DFT results

When a (110)-oriented film of AlCoFe4 (about 8 Å thick) is calculated with AM05, the N(E) within ~0.2 eV of EF is 0.927 states/eV per atom, the spin polarization near the Fermi level is -44.68 % and the highest spin moment of any atom is 2.711 μ_B.
We ran HSE06 on the (100) face of CdMg2S2Se (Cmc21) (6.2 Å film) and found that its mean distance to the closest neighbouring atom is 2.420 angstrom, its film thickness t from the outermost nuclear positions is 4.468 angstrom and its minimum interatomic distance is 2.359 angstrom.
When Pr incorporated on the La sublattice in orthorhombic perovskite lanthanum gallate (1 in 8) is calculated with PBEsol, the cell parameter a is 5.497 angstrom, the unit-cell edge length b is 7.764 angstrom, the unit-cell parameter c is 5.489 angstrom, the mean dopant-site bond length (CN = 8) is 2.547 angstrom and the volumetric strain based on volume per atom is -0.245 %.
When a 2D form of VZrTe4 is calculated with r2SCAN, the workfunction is 5.2 eV.
When a neutral vacant Sc site in GaAgSc2 (Fm-3m) (32-atom cell, from the pure elements) is calculated with PBEsol, the formation enthalpy is 2.3 eV.
We ran r2SCAN+SOC on Al2PtCa (R3m) (remark: doubtful: it includes the strain energy of another functional's geometry) and found that its E_form is -0.9 eV per atom.
We ran PBEsol on Y substituting for Sc (next to 5 Sb and 1 Te) in Sc4Sb3Te (Cmmm) (1 in 16) and found that its substitutional energy is -0.3 eV.
We ran DD-PBE0 on ZrS3 (P21/m) and found that its calculated maximum bandgap in the neighbourhood of the Fermi energy is 1.995 eV and its calculated energy gap between occupied and unoccupied states is 1.995 eV. Measurements on ZrS3 (P21/m) find an optical gap of 2.17 eV (monoclinic, single crystal, optical transmission).
When Te incorporated on the Sb sublattice in Mg2BaSb2 (C2/c) (1 in 16) is calculated with BLYP, the highest spin moment of any atom is 0.022 μ_B.
We ran HSE06 on the (11-20) face of Zr4SiC2P (P-6m2) (6.7 Å film) and found that its N(E) within ~0.2 eV of EF is 0.429 states/eV per atom.
We ran HSE06 on N incorporated on the O sublattice (site 1 of 2) in Pb2SeO4F2 (C2/c) (1 in 16) and found that its cell parameter a is 14.41 angstrom, its unit-cell edge length b is 4.681 angstrom, its unit-cell parameter c is 8.798 angstrom, its average distance from the dopant site to its nearest neighbor is 1.757 angstrom and its volumetric strain based on volume per atom is 0.433 %.
When the (001) face of SnIn (Pmmn) (13.4 Å film) is calculated with LDA (remark: doubtful), the workfunction is 4.3 eV.